DFT results

r²SCAN on HSE06 geometries predicts that Al on Hf's site next to Al on Zr's site in HfZrO4 (Pc) (polar orthorhombic phase, Hf and Zr in alternate (001) planes, charge -1, spin 1/2, about C1 symmetry, nucleus: Al with 6 O at 1.85 to 1.99 Å, part of the defect, 1.99 Å from the atom with the most spin) (remark: this charge is never the stable one; the isotropic part lacks core polarization) has an isotropic component of the aluminum-27 hyperfine interaction of -22.1 MHz and a ²⁷Al dipolar hyperfine coupling b (A∥ = a_iso + 2b) of 0.68 MHz.